1. protonation of adsorbed acac by H2O* to form Hacac* and OH* on Mo(321), Hacac: acetylacetone (enol), acac: acetylacetonate: harmonic transition-state theory on optB88-vdW//rev-vdW-DF2 (remark: the same calculation in rev-vdW-DF2 missed its lab check on barriers) log₁₀(k1/s⁻¹), forward step, per site with θ = 1 for each adsorbed reactant, T = 200 °C 8.7, log₁₀(k1/s⁻¹), forward step, per site with θ = 1 for each adsorbed reactant, T = 300 °C 9.3, log₁₀(k1/s⁻¹), forward step, per site with θ = 1 for each adsorbed reactant, T = 400 °C 9.7, 300 °C reverse rate constant per site at unit coverages, log10(k/s⁻¹) 5.2
2. CH3N(C)CH* fragmentation step giving CH3NC* + CH* on an Ru(0001) slab: harmonic transition-state theory on rev-vdW-DF2 (remark: this method missed its lab check on barriers) log10(k1/s⁻¹), forward step, T = 200 °C 9.2, log10(k1/s⁻¹), forward step, T = 300 °C 9.9, log10(k1/s⁻¹), forward step, T = 400 °C 10.5, 300 °C reverse rate constant per site at unit coverages, log10(k/s⁻¹) 2.3